Cu (Fm-3m), Al on Cu's site at the intrinsic stacking fault on (111) by r2SCAN → Bader charge of Al at the site nearest the fault plane 1.74 e, shortest interatomic distance from Al at the site adjacent to the fault plane (closest site) 2.542 angstrom, Bader charge on Al in the bulk-like region far from the fault 1.76 e, Al nearest-neighbour distance far from the fault plane 2.541 angstrom, V_rel (far from the fault) 2.6 Å³
rutile GeO2 (P42/mnm), vacancy of Ge, charge 0, spin 1, about Cs symmetry, nucleus: O with 1 O at 1.23 Å, part of the defect and with the most spin by HSE06 (remark: a lower, rearranged state exists; the state is in doubt; the ground state is unsure) → smallest-magnitude principal value of the ¹⁷O hyperfine tensor 59.9 MHz, ¹⁷O A-tensor eigenvalue of intermediate magnitude -114 MHz, oxygen-17 hyperfine interaction tensor eigenvalue farthest from zero -115 MHz, core contribution to the ¹⁷O Fermi contact term 96.2 MHz